First-principles data

## Nb₂MnCoSb₂ (#160), -1.5% uniaxial strain along [11-20]
PBE results
average lateral strain: 0.476 %

## W₃MoS₈ (#187), +1% uniaxial strain along [1-100]
PBE+D3(BJ) results
average lateral strain: -0.168 %